Computed values

formula, space group, system, functional, result
ordered In0.5Ga0.5P, P3m1, +1.5% biaxial strain in the (0001) plane, PBEsol, reciprocal of the direction-averaged inverse hole effective mass 0.202 m₀; ΔE vs. the undeformed cell 4.716 meV per atom; mean in-plane stress σ∥ (positive = tensile) 2.251 GPa
ordered SrCd0.5Zn0.5OS, P3m1, -, PBEsol, reciprocal of the direction-averaged inverse hole effective mass 0.553 m₀; G_Hill 28.83 GPa; VRH Young's modulus 75.60 GPa; elastic constant C11 111.8 GPa; elastic constant C12 52.53 GPa